First-principles data

Calculations on Al2 Hf1 O6 Sr1 (P4/mmm) (at 6 GPa) with mBJ yield a computed band-gap energy of 3.46 eV.

Experiment gives BaO (Fm-3m) a density of 5.992 g/cm³. Calculations on NiAs-type barium monoxide (P63/mmc) with PBEsol yield a unit-cell parameter a of 3.746 Å, a c of 6.538 Å, a volumetric mass density of 6.410 g cm⁻³ and a mean nearest-neighbour distance of 2.711 Å.

Calculations on Co1 Cr1 Ge2 (P21) (uniaxial strain ε = -3% along [001]) with PBE yield a unit-cell parameter a of 4.791 Å, a length of lattice vector b of 4.681 Å, a c of 4.614 Å, a volumetric mass density of 8.222 g cm⁻³, a mean nearest-neighbour distance of 2.387 Å and a shortest Co–neighbor distance in the first coordination shell of 2.366 Å.

With PBE, we obtain for InScN2 (P3m1) a computed band-gap energy of 1.50 eV.

With LDA, we obtain for N2 W1 Zr1 (P4/mmm) (at 4.5 GPa) a DOS near EF (about ±0.2 eV) of 0.496 states/eV per atom and an avg. Fermi velocity vF of 6.335 10⁵ m/s.

Calculations on Al1 As4 Ga1 In2 (Cm) with revPBE+D3(BJ) (remark: doubtful: it includes the strain energy of another functional's geometry) yield a formation energy from the elements of -0.17 eV atom⁻¹.

With rev-vdW-DF2, we obtain for Ba1 O2 S1 V1 (Pmm2) (uniaxial strain ε = +1.5% along [010]) a DOS near EF (about ±0.2 eV) of 0.437 states/eV per atom, a spin polarisation of the electronic states near the Fermi level of 77.30 % and a maximum local spin moment of 0.733 Bohr magnetons.

Calculations on Ge1 O6 Si2 (C222) with HSE06@PBE yield a computed band-gap energy of 6.57 eV.

With PET-OMat-S (machine-learned potential), we obtain for K1 Na1 Si7 (P3m1) a minimum optical phonon frequency ω_min at the Γ point (imaginary modes negative) of 111.4 cm-1.

Calculations on Mg3 O4 Zn1 (Cmmm) (ε_biax = +1.2% in the (001) plane) with PBEsol (remark: without LO-TO splitting) yield a maximum zone-center phonon frequency (no LO-TO splitting) of 544 cm-1.

With MACE-MPA-0 (machine-learned potential), we obtain for Pd1 Ti1 Zn2 (Fm-3m) a mean atomic volume of 14.8 Å³/atom.

Calculations on a 2D form of molybdenum diselenide with r2SCAN+rVV10+SOC yield an IP of 5.48 eV.

Calculations on Cd1 Mn1 O2 (C2/m) (uniaxial strain ∥ [100]: +1.6%, transverse dimensions constant) with PBE yield a magnetic moment of 0.00 μ_B/atom.

Calculations on lead tellurite (P21/m) with LDA yield a computed band-gap energy of 2.45 eV.

With PET-OMat-S+D3(BJ) (machine-learned potential), we obtain for Hg1 Te2 Zn1 (R3m) (ε_biax = +1% in the (11-20) plane) a strain energy of 1.508 meV per atom and an average in-plane stress (tensile positive) of 0.756 GPa.

With PBE, we obtain for MnPt3O8 (C2/m) (-1.5% biaxial strain in the (001) plane) a maximum distance from Pt to its first-shell neighbors of 2.029 Å and a (001) out-of-plane strain of 1.842 %.

Calculations on Ge1 N8 Si5 (Pm) (ε_biax = +3% in the (001) plane) with r2SCAN yield an effective mass of electrons of 0.45 m0.

With PET-MAD-S 1.6 (machine-learned potential), we obtain for C1 Si1 Sn1 Ta1 (P3m1) a mean atomic volume of 16.7 Å³/atom.

Calculations on Al1 Ga1 In1 P3 (P3m1) ((0001)-plane biaxial strain: -3%, cell clamped out of plane) with LAK yield a computed minimum direct band gap of 2.143 eV.

With PBEsol, we obtain for Al1 Ga1 In1 Lu1 O6 (Cm) (remark: doubtful) an orientationally averaged effective hole mass (harmonic average) of 2.165 m0.

Calculations on Ag3 Ba2 La1 O6 (P4/mmm) (ε_biax = +3% in the (110) plane) with PBEsol yield a (110) out-of-plane strain of -2.402 %.

Calculations on Hf1 O6 Pb2 Ti1 (P4/mmm) (initialized in the P4/mmm phase) with r2SCAN yield a unit-cell parameter a of 4.049 Å, a c of 8.017 Å, a volumetric mass density of 9.310 g cm⁻³, a mean nearest-neighbour distance of 2.145 Å and a minimum pair distance r_min around Pb sites of 2.784 Å.

Calculations on thallium gallium telluride (R-3m) with PET-OMat-S (machine-learned potential) yield a formation energy from the elements of -0.22 eV atom⁻¹.

Experimentally, NaSb (P21/c) has a band gap of 0.82 eV. Calculations on NaSb (Fm-3m) with PBEsol yield a computed band-gap energy of 0.00 eV.